ωB97X-D3(BJ) gives the gas-phase insertion Pt(CH3)2(cod) + SiCl2 → Pt(SiCl2CH3)(CH3)(cod) (cod: 1,5-cyclooctadiene) a distance between the Pt and C atoms of the reacting bond in the first reactant of 2.06 Å, a Pt–C Mayer bond order in the first reactant (reacting bond) of 0.93 and a Hirshfeld stockholder charge of the first reactant's platinum atom of 0.36 e.

ωB97X-D3(BJ) predicts that the gas-phase protolysis Pt(MeCp)(CH3)3 + CH3OH → Pt(CH3O)(CH3)3 + MeCpH (MeCpH: 1-methylcyclopentadiene) has a distance between the Pt and C atoms of the reacting bond in the first reactant of 2.31 Å, a Pt–C Mayer bond order in the first reactant (reacting bond) of 1.36, a Hirshfeld stockholder charge of the first reactant's platinum atom of 0.49 e, a length of the hydrogen–oxygen bond that reacts in the second reactant of 0.96 Å and a Mayer bond order of the reacting H-O bond in the second reactant of 0.98.

ωB97X-D3(BJ) predicts that the post-reactive complex for Pt(CH2CHCH2)2 + Si2H6 → Pt(CH2CHCH2)(SiH3) + SiH3CH2CHCH2 (silylation, gas phase) (spin singlet) has a d(Pt–C) for the bond broken by the reaction of 2.14 Å, a Mayer bond order (MBO) of the Pt–C bond cleaved during the reaction of 1.17, an internuclear distance R(Si-Si) of the bond that undergoes scission of 4.45 Å, a Mayer BO for the Si-Si bond that undergoes cleavage of 0.00, a r(Pt–Si) for the bond made in the reaction of 2.35 Å and a platinum-silicon bond order from Mayer analysis for the bond that the reaction forms of 0.90.

ωB97X-D3(BJ) predicts that the gas-phase protolysis Pt(CH3)2(cod) + CH3OH → Pt(CH3O)(CH3)(cod) + CH4 (cod: 1,5-cyclooctadiene) has a distance between the Pt and C atoms of the reacting bond in the first reactant of 2.06 Å, a Pt–C Mayer bond order in the first reactant (reacting bond) of 0.93, a Hirshfeld stockholder charge of the first reactant's platinum atom of 0.36 e, a length of the hydrogen–oxygen bond that reacts in the second reactant of 0.96 Å and a Mayer bond order of the reacting H-O bond in the second reactant of 0.98.

ωB97X-D3(BJ) gives the transition state of the gas-phase ligand exchange Pt(MeCp)(CH3)3 + AlCl3 → Pt(MeCp)(CH3)2Cl + Al(CH3)Cl2 (via the spin-singlet route) a Pt-C distance (breaking bond) of 2.94 Å, a Mayer bond order of the breaking Pt–C bond of 0.19, an Al-Cl distance (breaking bond) of 2.19 Å, a Mayer bond order of the breaking Al–Cl bond of 0.85, a length of the developing platinum–chlorine bond of 3.01 Å and a MBO(Pt···Cl) for the bond being formed of 0.23.